DFT results

[DFT-r2SCAN] monoclinic AlB3C3 [P2_1/c]: shear modulus = 83 GPa, Young's modulus = 201 GPa
[optB86b-vdW] rhombohedral InSnTe [R-3m]: formation energy = -0.17 eV per atom